r2SCAN+rVV10 predicts that Ga-site In in hexagonal YGaO3 (space group P6_3cm) (1 out of 6) has a calculated maximum gap around the Fermi energy of 3.466 eV and a calculated energy gap between occupied and unoccupied states of 3.466 eV.
MGGAC predicts that S-site Te (site 6 of 6) in ordered Hf0.5Ti0.5S1.5Se0.5 (space group Cm) (1 out of 18) has a calculated maximum gap around the Fermi energy of 0.617 eV and a calculated energy gap between occupied and unoccupied states of 0.617 eV.
PBE0-1/3 gives a neutral Sb-on-In antisite (site 4 of 5) in In5SnSb3Te (space group P1) (30-atom cell) a calculated maximum gap around the Fermi energy of 1.331 eV and a calculated energy gap between occupied and unoccupied states of 1.331 eV.
hybrid DFT (HSE06) predicts that Bi-site Sn in Mg2ScBiO6 (space group R3) (1 out of 4) has a calculated maximum gap around the Fermi energy of 3.028 eV, a calculated energy gap between occupied and unoccupied states of 0.191 eV, a total spin magnetic moment of the cell of 1 μ_B and a maximum atom-resolved spin moment of 0.197 μ_B.